DFT results

Formula	System	Functional	Remark	Result
InGaZnO4 (amorphous)	O atom (bonded to 1 Ga and 2 Zn; to 2 Ga and 2 Zn without the defect; 3.12 Å from the defect) at an O vacancy (charge 0; the missing O was bonded to 1 In, 1 Ga and 2 Zn; nearest metals Ga at 1.8 Å, In at 2.3 Å, Zn at 2.5 Å, Zn at 2.5 Å and Zn at 3.2 Å)	r2SCAN	not checked against measurements; a learned potential made the glass; with the core hole its sign may differ	O 1s BE shift (initial state only) vs. mean O BE of the defect-free film -0.08 eV; O 1s binding energy shift without final-state effects, relative to the same atom in the absence of the defect -0.25 eV
formation of Ti(N(CH3)2)2Cl* and AlH(CH3)2Cl* from Ti(N(CH3)2)2Cl2* and AlH(CH3)2* on the Al termination of γ-TiAl(110)	-	RPBE//rev-vdW-DF2	this method puts whole depositions too far uphill; a bond is so stretched that an adsorbate may be little more than its pieces	ΔE_r (each adsorbed species calculated separately) -0.04 eV
α-quartz silicon(IV) oxide	nearest-neighbor C(O)–C(O) pair, charge +1, spin 1/2, about C1 symmetry, nucleus: O with 2 Si at 1.57 to 1.64 Å, 2.87 Å from the atom with the most spin	PBEsol on HSE06 geometries	this charge is never the stable one	isotropic hyperfine parameter a for ¹⁷O -1.55 MHz; electron–nuclear dipolar coupling constant T for ¹⁷O (A∥ = A_iso + 2T) -7.35 MHz; nuclear quadrupole coupling constant of ¹⁷O -4.61 MHz; spin-up minus spin-down electron count in the atom's Voronoi cell 0.043 electrons
bare m-ZrO2(-111) surface	O atom (bonded to C, and to Zr of the surface; O-C 1.17 Å, O-surface Zr 2.44 Å; one of 2 alike) of intact adsorbed Mo(CO)6, at a coverage of 0.75/nm²	HSE06 ΔSCF on r2SCAN+rVV10 geometries	its lab check passed, but had no case like this	O 1s core-electron binding energy (CEBE) from the adsorbate-free substrate's vacuum level on a scale anchored to one measured line 537.96 eV; XPS chemical shift of O 1s from the substrate component 2.78 eV